Simulation summary

Formula; Symmetry; System; Method; Remark; Result
CuAlTeS; Cc, monoclinic; N incorporated on the Te sublattice; HSE06; -; "(0/-1) charge transition level above the VBM 0.07 eV; (0/-1) charge transition level below the CBM 2.41 eV"
Ga2TeSe4; I4/m, tetragonal; Se monovacancy; HSE06; -; "(+2/0) charge transition level above the VBM 0.55 eV; (+2/0) charge transition level below the CBM 1.65 eV; (0/-1) charge transition level above the VBM 0.83 eV; (0/-1) charge transition level below the CBM 1.37 eV"
baddeleyite-type hafnium dioxide; -; F at an interstitial site neighboring Al incorporated on the Hf sublattice; HSE06; "Al_Hf–F_i(0) can rearrange into a lower defect; Al_Hf–F_i can rearrange into a lower defect"; "(0/-2) charge transition level above the VBM 2.09 eV; (0/-2) charge transition level below the CBM 3.60 eV"
Mg3ZnO4; Pm-3m, cubic; interstitial Zn; HSE06; further charges may be stable; "(+2/+1) charge transition level above the VBM 3.31 eV; (+2/+1) charge transition level below the CBM 0.90 eV; (+1/0) charge transition level above the VBM 3.74 eV; (+1/0) charge transition level below the CBM 0.46 eV"
InAl4Sb5; Imm2, orthorhombic; Mg incorporated on the Al sublattice, Wyckoff 4d, x = 0, y = 0.2, z = 0.0; HSE06; -; "(0/-1) charge transition level above the VBM 0.03 eV; (0/-1) charge transition level below the CBM 1.57 eV"
K4Na2Si6O15; C2/c, monoclinic; Ba incorporated on the K sublattice, crystallographic site 8f, atomic coordinates (0.06, 0.13, 0.17); r2SCAN with HSE06 band edges; further charges may be stable; "(+1/0) charge transition level above the VBM 5.78 eV; (+1/0) charge transition level below the CBM 0.21 eV"
BaTe4O9; C2/c; interstitial Te; HSE06; further charges may be stable; "(-2/-4) charge transition level above the VBM 3.60 eV; (-2/-4) charge transition level below the CBM 0.70 eV"
Sr3P6O6N8; P-3; interstitial N; HSE06; further charges may be stable; "(-1/-3) charge transition level above the VBM 2.31 eV; (-1/-3) charge transition level below the CBM 3.70 eV"
tetradymite-type Bi2Te2Se; R-3m, rhombohedral; H at an interstitial site; r2SCAN+rVV10 with HSE06 band edges; -; "(+1/0) charge transition level above the VBM 0.70 eV; (+1/0) charge transition level below the CBM 0.00 eV"
Mg2HgCdSe4; I-42m, tetragonal; Hg monovacancy; r2SCAN+rVV10 with HSE06 band edges; -; "(-1/-2) charge transition level above the VBM 1.21 eV; (-1/-2) charge transition level below the CBM 0.77 eV"
Ca2Sn; Pnma; Li on Ca's site, site 4c at 0.16 0.25 0.57; r2SCAN with HSE06 band edges; -; "(0/-1) charge transition level above the VBM 0.01 eV; (0/-1) charge transition level below the CBM 0.38 eV"
BaNb2V2O11; R-3m, rhombohedral; O monovacancy, Wyckoff position 9d at (0.5, 0, 0.5); r2SCAN with HSE06 band edges; "further charges may be stable; By its imaginary polar vibration the perfect crystal would distort at 0 K, and these numbers are for the undistorted form"; "(+2/+1) charge transition level above the VBM 3.57 eV; (+2/+1) charge transition level below the CBM 0.01 eV; (+1/0) charge transition level above the VBM 3.58 eV; (+1/0) charge transition level below the CBM 0.00 eV"
scandium(III) selenide; Fddd, orthorhombic; As incorporated on the Se sublattice, 32h position, fractional coordinates 0.12, 0.37, 0.21; HSE06; further charges may be stable; "(+3/0) charge transition level above the VBM 0.13 eV; (+3/0) charge transition level below the CBM 1.33 eV; (0/-1) charge transition level above the VBM 0.44 eV; (0/-1) charge transition level below the CBM 1.02 eV"
2H-molybdenum diselenide; -; Mo monovacancy; HSE06; -; "(+1/0) charge transition level above the VBM 0.06 eV; (+1/0) charge transition level below the CBM 1.35 eV; (0/-1) charge transition level above the VBM 0.43 eV; (0/-1) charge transition level below the CBM 0.98 eV; (-1/-2) charge transition level above the VBM 1.02 eV; (-1/-2) charge transition level below the CBM 0.39 eV"
wurtzite zinc(II) selenide; -; H at an interstitial site; r2SCAN with HSE06 band edges; -; "(+1/-1) charge transition level above the VBM 1.54 eV; (+1/-1) charge transition level below the CBM 0.91 eV"
lithiowodginite (LiTa3O8); -; interstitial Ta; r2SCAN with HSE06 band edges; further charges may be stable; "(+5/+3) charge transition level above the VBM 3.85 eV; (+5/+3) charge transition level below the CBM 1.09 eV; (+3/+2) charge transition level above the VBM 4.17 eV; (+3/+2) charge transition level below the CBM 0.78 eV; (+2/+1) charge transition level above the VBM 4.62 eV; (+2/+1) charge transition level below the CBM 0.32 eV"
Ba4Sn3O10; I4/mmm; interstitial Ba; r2SCAN with HSE06 band edges; further charges may be stable; "(+2/+1) charge transition level above the VBM 3.06 eV; (+2/+1) charge transition level below the CBM 0.06 eV; (+1/0) charge transition level above the VBM 3.11 eV; (+1/0) charge transition level below the CBM 0.01 eV"
Na3SbO3; I-43m, cubic; C incorporated on the O sublattice; r2SCAN with HSE06 band edges; -; "(0/-1) charge transition level above the VBM 3.03 eV; (0/-1) charge transition level below the CBM 1.05 eV; (-1/-2) charge transition level above the VBM 3.72 eV; (-1/-2) charge transition level below the CBM 0.37 eV"
diindium triselenide; Imm2, orthorhombic; Mg incorporated on the In sublattice; r2SCAN+rVV10 with HSE06 band edges; further charges may be stable; "(0/-1) charge transition level above the VBM 0.52 eV; (0/-1) charge transition level below the CBM 0.61 eV"
antimony tritelluride; C2/m, monoclinic; I incorporated on the Te sublattice, 4i position, fractional coordinates 0.43, 0, 0.14; DD-RSH-CAM; -; "(+1/0) charge transition level above the VBM 0.39 eV; (+1/0) charge transition level below the CBM 0.00 eV"
B-tantalum(V) oxide; -; B incorporated on the Ta sublattice; HSE06; -; "(+4/+3) charge transition level above the VBM 0.44 eV; (+4/+3) charge transition level below the CBM 4.27 eV; (+3/+2) charge transition level above the VBM 1.14 eV; (+3/+2) charge transition level below the CBM 3.56 eV; (+2/+1) charge transition level above the VBM 1.20 eV; (+2/+1) charge transition level below the CBM 3.51 eV"
dolomite (calcium magnesium carbonate); -; O monovacancy; DD-RSH-CAM; -; "(-1/-2) charge transition level above the VBM 9.50 eV; (-1/-2) charge transition level below the CBM 0.73 eV"
Hg2P2O7·2H2O; P-1; S on O's site, site 2i at 0.16 0.76 0.02; r2SCAN with HSE06 band edges; further charges may be stable; "(+1/0) charge transition level above the VBM 0.88 eV; (+1/0) charge transition level below the CBM 2.89 eV"
SrB2O4; Pbcn; Cl on O's site, site 8d at 0.09 0.24 0.59; r2SCAN with HSE06 band edges; -; "(+1/-1) charge transition level above the VBM 4.53 eV; (+1/-1) charge transition level below the CBM 2.31 eV"